First-principles data

the reaction BHCl2* → BHCl* + Cl* on Ru(0001) by r²SCAN+rVV10//rev-vdW-DF2 (remark: the same calculation in rev-vdW-DF2 missed its lab check) -> activation barrier from the adsorbed reactant 0.07 eV, energy of the transition state relative to the gas-phase reactant -2.47 eV
reaction MoCp(CO)2(NO)* → MoCp(CO)2* + NO* on Mo(110) precovered with 1.7 (Cp) per nm², cell cross-section 1.75 nm^2 by RPBE//rev-vdW-DF2 (remark: an adsorbed state may be short-lived; it may split as it lands; the barrier may be too high, as the path starts above the reactants' lowest state) -> activation barrier from the adsorbed reactant 0.71 eV
reaction Rh(acac)(CO)2* → Rh(CH3C(O)CHC(CH2)O)(CO)2* + H* on Rh(111) precovered with 6.4 CH3 per nm², 1.57 nm² cell, acac: acetylacetonate by optB88-vdW//rev-vdW-DF2 (remark: the same calculation in rev-vdW-DF2 missed its lab check on clean surfaces' barriers; the barrier may be too high, as the path starts above the reactants' lowest state) -> activation barrier from the adsorbed reactant 1.46 eV, energy of the transition state relative to the gas-phase reactant -1.34 eV, energy of the transition state less that on the clean surface, both relative to the gas 1.50 eV